compound  system  method  remark  quadrupole coupling C_Q of ¹⁷O [MHz]
amorphous phase of InGaZnO<sub>4</sub> (270 K/ps quench)  O atom (bonded to 1 In and 2 Ga; 3.02 Å from the defect) at interstitial H (charge -1; as H on metal; nearest metals Zn at 1.7 Å, In at 1.9 Å, Ga at 2.9 Å, In at 3.1 Å and Ga at 3.5 Å)  HSE06 on r2SCAN geometries  such values missed their lab check; a learned potential made the glass; usually not the lowest form at this charge; includes a lasting rearrangement of the glass  6.58